First-principles data

mono-H-terminated Si(111), one H per top-layer Si, etch step Cl2(g) → Cl (on a further Si) + Cl (on a further Si), with the surface's Si-Si and Si-Si parted, and Si-H formed (the first reaction of Cl2 near the Si-Si back bond of (*Si)SiCl3; once the site has reacted with 2 HCl), surface unit cell of 1.15 nm² | r²SCAN+rVV10 | ΔZPE of activation from the adsorbed state -0.05 eV | ZPVE correction to the saddle-point energy relative to isolated reactants -0.04 eV | ΔZPE of adsorption before reaction 0.01 eV | ZPE correction to the reaction energy (separated reactants → product) 0.02 eV
non-crystalline SiO2 bearing 4.1 surface OH groups per nm², reaction O-H* + O-B(OiPr)2* → (O)2B(OiPr)* + iPrOH (later ligand exchange; following O-H* + B(OiPr)3 → O-B(OiPr)2* + iPrOH; the grafted B is bonded to one O of the surface), 1.45 nm² surface cell | r²SCAN+rVV10 (remark: one patch of a glass that a learned potential made) | ΔZPE‡ -0.16 eV | ZPE change from reactants to separated products -0.07 eV
(111) surface of germanium with every outermost atom terminated by a single hydrogen atom, etch step (*Ge)SiHF2 → *GeF + SiHF(g) (SiHF leaving), 1.25 nm² supercell | r²SCAN+rVV10 (remark: the saddle covers only part of the step; the saddle may be that of another motion) | zero-point energy correction to the activation energy -0.08 eV